First-principles data

Calculations on Rh(111) with adsorbed SiH3OC(CH3)(CHC(CH3)(O)) with rev-vdW-DF2 (remark: this method missed its lab check on binding energies; a lower, chelated state may have been missed; some starts fell apart, so it may be short-lived) yield a harmonic Gibbs free energy of adsorption at 10 Pa and 200 °C of -0.44 eV, a harmonic Gibbs free energy of adsorption at 10 Pa and 300 °C of -0.14 eV and a harmonic Gibbs free energy of adsorption at 10 Pa and 400 °C of 0.15 eV. With rev-vdW-DF2, we obtain for CO2 adsorbed on the Ir (211) facet (remark: this method missed its lab check on binding energies) a harmonic Gibbs free energy of adsorption at 10 Pa and 200 °C of 0.48 eV, a harmonic Gibbs free energy of adsorption at 10 Pa and 300 °C of 0.71 eV and a harmonic Gibbs free energy of adsorption at 10 Pa and 400 °C of 0.93 eV. Calculations on CH3CH(CH3)NCHCH3 adsorbed on the Al/Ni termination of NiAl(110) with optB88-vdW//rev-vdW-DF2 (remark: the same calculation in rev-vdW-DF2 missed its lab check on binding energies) yield a harmonic Gibbs free energy of adsorption at 10 Pa and 200 °C of 0.24 eV, a harmonic Gibbs free energy of adsorption at 10 Pa and 300 °C of 0.51 eV and a harmonic Gibbs free energy of adsorption at 10 Pa and 400 °C of 0.77 eV. With RPBE//rev-vdW-DF2, we obtain for HN(CH3)2 adsorbed on the Mo (111) facet (remark: the same calculation in rev-vdW-DF2 missed its lab check on binding energies) a harmonic Gibbs free energy of adsorption at 10 Pa and 200 °C of 0.61 eV, a harmonic Gibbs free energy of adsorption at 10 Pa and 300 °C of 0.85 eV and a harmonic Gibbs free energy of adsorption at 10 Pa and 400 °C of 1.09 eV. With optB88-vdW//rev-vdW-DF2, we obtain for CH3I adsorbed on the Al/Co termination of CoAl(110) (remark: the same calculation in rev-vdW-DF2 missed its lab check on binding energies) a harmonic Gibbs free energy of adsorption at 10 Pa and 200 °C of 0.19 eV, a harmonic Gibbs free energy of adsorption at 10 Pa and 300 °C of 0.41 eV and a harmonic Gibbs free energy of adsorption at 10 Pa and 400 °C of 0.64 eV. Calculations on PH3 adsorbed on Co(0001) with optB88-vdW//rev-vdW-DF2 (remark: the same calculation in rev-vdW-DF2 missed its lab check on binding energies; some starts fell apart, so it may be short-lived) yield a harmonic Gibbs free energy of adsorption at 10 Pa and 200 °C of -0.17 eV, a harmonic Gibbs free energy of adsorption at 10 Pa and 300 °C of 0.05 eV and a harmonic Gibbs free energy of adsorption at 10 Pa and 400 °C of 0.27 eV. Calculations on CH3N(CH3)CH2CHNCH3 adsorbed on the Ni/Si termination of NiSi(111) with rev-vdW-DF2 (remark: this method missed its lab check on binding energies) yield a harmonic Gibbs free energy of adsorption at 10 Pa and 200 °C of -1.15 eV, a harmonic Gibbs free energy of adsorption at 10 Pa and 300 °C of -0.82 eV and a harmonic Gibbs free energy of adsorption at 10 Pa and 400 °C of -0.50 eV. With optB88-vdW//rev-vdW-DF2, we obtain for SiF2(CH3)2 adsorbed on Ru(0001) (remark: the same calculation in rev-vdW-DF2 missed its lab check on binding energies) a harmonic Gibbs free energy of adsorption at 10 Pa and 200 °C of 0.66 eV, a harmonic Gibbs free energy of adsorption at 10 Pa and 300 °C of 0.89 eV and a harmonic Gibbs free energy of adsorption at 10 Pa and 400 °C of 1.11 eV. With rev-vdW-DF2, we obtain for Ti(N(CH3)2)3Cp adsorbed on Si-terminated TiSi(210) (axes b < c < a) (remark: this method missed its lab check on binding energies) a harmonic Gibbs free energy of adsorption at 10 Pa and 200 °C of 0.35 eV, a harmonic Gibbs free energy of adsorption at 10 Pa and 300 °C of 0.66 eV and a harmonic Gibbs free energy of adsorption at 10 Pa and 400 °C of 0.97 eV. Calculations on CH2NH bound to the Si-terminated (210) face of HfSi (unit cell with b < c < a) with RPBE//rev-vdW-DF2 (remark: the same calculation in rev-vdW-DF2 missed its lab check on binding energies) yield a harmonic Gibbs free energy of adsorption at 10 Pa and 200 °C of 0.31 eV, a harmonic Gibbs free energy of adsorption at 10 Pa and 300 °C of 0.58 eV and a harmonic Gibbs free energy of adsorption at 10 Pa and 400 °C of 0.85 eV. Calculations on SiH3N(CH3)2 adsorbed on Si-terminated hexagonal MoSi2(10-11) with optB88-vdW//rev-vdW-DF2 (remark: the same calculation in rev-vdW-DF2 missed its lab check on binding energies) yield a harmonic Gibbs free energy of adsorption at 10 Pa and 200 °C of 0.58 eV, a harmonic Gibbs free energy of adsorption at 10 Pa and 300 °C of 0.84 eV and a harmonic Gibbs free energy of adsorption at 10 Pa and 400 °C of 1.10 eV. With r²SCAN+rVV10//rev-vdW-DF2, we obtain for BH2OC(CF3)(CHC(CF3)(O)) adsorbed on Cu(111) (remark: the same calculation in rev-vdW-DF2 missed its lab check on binding energies; some starts fell apart, so it may be short-lived) a harmonic Gibbs free energy of adsorption at 10 Pa and 200 °C of 0.36 eV, a harmonic Gibbs free energy of adsorption at 10 Pa and 300 °C of 0.64 eV and a harmonic Gibbs free energy of adsorption at 10 Pa and 400 °C of 0.93 eV. Calculations on adsorbed Si2H6 on the Si termination of C49-TiSi2(021) (indexed with a < c < b) with r²SCAN+rVV10//rev-vdW-DF2 (remark: the same calculation in rev-vdW-DF2 missed its lab check on binding energies) yield a harmonic Gibbs free energy of adsorption at 10 Pa and 200 °C of 0.81 eV, a harmonic Gibbs free energy of adsorption at 10 Pa and 300 °C of 1.05 eV and a harmonic Gibbs free energy of adsorption at 10 Pa and 400 °C of 1.27 eV. Calculations on Co(EtCp)2 adsorbed on Si-terminated CoSi2(111) with optB88-vdW//rev-vdW-DF2 (remark: the same calculation in rev-vdW-DF2 missed its lab check on binding energies) yield a harmonic Gibbs free energy of adsorption at 10 Pa and 200 °C of -0.36 eV, a harmonic Gibbs free energy of adsorption at 10 Pa and 300 °C of -0.05 eV and a harmonic Gibbs free energy of adsorption at 10 Pa and 400 °C of 0.26 eV. With rev-vdW-DF2, we obtain for SiI3CH3 adsorbed on Si-terminated Mo3Si(110) (remark: this method missed its lab check on binding energies) a harmonic Gibbs free energy of adsorption at 10 Pa and 200 °C of -0.80 eV, a harmonic Gibbs free energy of adsorption at 10 Pa and 300 °C of -0.53 eV and a harmonic Gibbs free energy of adsorption at 10 Pa and 400 °C of -0.26 eV. With rev-vdW-DF2, we obtain for SiBr3CH3 adsorbed on the Si-terminated TaSi2(10-12) surface (remark: this method missed its lab check on binding energies) a harmonic Gibbs free energy of adsorption at 10 Pa and 200 °C of 0.78 eV, a harmonic Gibbs free energy of adsorption at 10 Pa and 300 °C of 1.04 eV and a harmonic Gibbs free energy of adsorption at 10 Pa and 400 °C of 1.29 eV. With rev-vdW-DF2, we obtain for Al(CH3CH(CH2)CH3)2Cp adsorbed on Al-terminated θ-CuAl2(001) (remark: this method missed its lab check on binding energies) a harmonic Gibbs free energy of adsorption at 10 Pa and 200 °C of 0.21 eV, a harmonic Gibbs free energy of adsorption at 10 Pa and 300 °C of 0.53 eV and a harmonic Gibbs free energy of adsorption at 10 Pa and 400 °C of 0.84 eV. Calculations on Al(C2H5)F2 adsorbed on Al/Ir-terminated IrAl(110) with r²SCAN+rVV10//rev-vdW-DF2 (remark: the same calculation in rev-vdW-DF2 missed its lab check on binding energies) yield a harmonic Gibbs free energy of adsorption at 10 Pa and 200 °C of -1.00 eV, a harmonic Gibbs free energy of adsorption at 10 Pa and 300 °C of -0.72 eV and a harmonic Gibbs free energy of adsorption at 10 Pa and 400 °C of -0.44 eV. With r²SCAN+rVV10//rev-vdW-DF2, we obtain for adsorbed SiCl2 on Si-terminated tetragonal WSi2(112) (remark: the same calculation in rev-vdW-DF2 missed its lab check on binding energies) a harmonic Gibbs free energy of adsorption at 10 Pa and 200 °C of -1.28 eV, a harmonic Gibbs free energy of adsorption at 10 Pa and 300 °C of -1.02 eV and a harmonic Gibbs free energy of adsorption at 10 Pa and 400 °C of -0.76 eV. With rev-vdW-DF2, we obtain for an Al(C2H5)2I adsorbate on γ-phase TiAl(110) with Al termination (remark: this method missed its lab check on binding energies; some starts fell apart, so it may be short-lived) a harmonic Gibbs free energy of adsorption at 10 Pa and 200 °C of -0.05 eV, a harmonic Gibbs free energy of adsorption at 10 Pa and 300 °C of 0.24 eV and a harmonic Gibbs free energy of adsorption at 10 Pa and 400 °C of 0.53 eV. With rev-vdW-DF2, we obtain for CH3C(CH3)O adsorbed on Si/Ti-terminated Ti5Si3(0001) (remark: this method missed its lab check on binding energies; the program warned about an electronic state) a harmonic Gibbs free energy of adsorption at 10 Pa and 200 °C of -1.34 eV, a harmonic Gibbs free energy of adsorption at 10 Pa and 300 °C of -1.06 eV and a harmonic Gibbs free energy of adsorption at 10 Pa and 400 °C of -0.78 eV. Calculations on SiCl3F adsorbed on Si-terminated Mo5Si3(110) with rev-vdW-DF2 (remark: this method missed its lab check on binding energies) yield a harmonic Gibbs free energy of adsorption at 10 Pa and 200 °C of 0.83 eV, a harmonic Gibbs free energy of adsorption at 10 Pa and 300 °C of 1.06 eV and a harmonic Gibbs free energy of adsorption at 10 Pa and 400 °C of 1.30 eV.